Simulation summary

crystal  space group  system  functional  average nearest-neighbour interatomic distance [angstrom]  film thickness measured between the outermost atomic centers [angstrom]  shortest interatomic distance d_min [angstrom]
AlBAsSb  R3m  (11-20) surface, 7.8 Å film  DFT-PBE  2.211  6.622  2.031